Calculations on hexagonal Y3Ni2Ag3 [P-62m, #189] (+2% biaxial strain in the (0001) plane) with MS1 (remark: doubtful: the average over energy may be far from the value at the Fermi level itself, and can even change the other way) yield a density of states within about 0.2 eV of the Fermi level of 0.724 states/eV per atom.
Calculations on tetragonal AgIn6Sn [P4/mmm, #123] with DFT (LDA) (remark: doubtful) yield a density of states within about 0.2 eV of the Fermi level of 0.477 states/eV per atom.